Simulation summary

Ca at the Ga position next to the H interstitial in beta-gallium oxide (lowest formation energy configuration for each q) was studied in HSEsol (remark: not checked against measurements), where its transition level ε(+1/0) measured from the VBM equals 0.44 eV, its linear pressure coefficient of ε(+1/0) − E$_{VBM}$ equals 11 meV/GPa and its pressure derivative of the (+1/0) level depth below the conduction-band minimum equals 33 meV/GPa. Within HSE06, P on S's site in Ge4SeS3 (P-1) (an ordered alloy, on the 2i site with 3 Ge neighbours at a mean 2.44 Å) (remark: may be too deep; a charge may not be stable; not checked against measurements) is found to have a transition level ε(0/-1) measured from the VBM of 0.17 eV and a transition level ε(0/-1) measured down from the CBM of 1.47 eV.